Calculations on the second transition state (TS2) of Ge–Si bond oxidation by H2O2 in water, GeH2F–SiH3 SiGe model cluster (3 further explicit waters, etchant at 1 mol/L, multistep oxidation; at this point: Ge-O forms, Ge-Si breaks and O-O breaks) with B3LYP-D4/C-PCM yield a germanium–silicon separation along the bond to the leaving group of 2.485 Å, a magnitude of the unstable-mode frequency of 301 1/cm, a r(Ge–O, forming) of 2.550 Å and a forming bond–leaving group bond angle of 44 °. With B3LYP-D4/C-PCM, we obtain for the intermediate in the aqueous cleavage of the Ge-Si bond of Ge(SiH3)3-SiH3 (a cluster model of SiGe) by OH⁻ with N(CH3)4⁺ (3 further explicit waters, etchant at 1 mol/L, its parts already together, direct path with no adduct; at this point: with the bond broken and a new group on the center) a germanium–silicon separation along the bond to the leaving group of 4.044 Å, an interatomic distance between Ge and O in the new bond of 1.856 Å and a bond angle between the newly attached and departing groups of 53 °. Calculations on the second transition state in the aqueous oxidation of the Ge-Si bond of Ge(SiH3)F2-SiH3 (a cluster model of SiGe) by HO2⁻ (3 further explicit waters, etchant at 1 mol/L, multistep oxidation; at this point: Si-O forms and Ge-O breaks) with B3LYP-D4/C-PCM yield a germanium–silicon separation along the bond to the leaving group of 2.415 Å and a magnitude of the unstable-mode frequency of 65 1/cm. Calculations on the second intermediate in the aqueous oxidation of the Ge-Si bond of Ge(SiH3)2(OH)-SiH3 (a cluster model of SiGe) by H2O2 with HF (3 further explicit waters, etchant at 1 mol/L, its parts already together, multistep oxidation; at this point: with the bond broken and nothing in its place) with B3LYP-D4/C-PCM yield a germanium–silicon separation along the bond to the leaving group of 3.956 Å.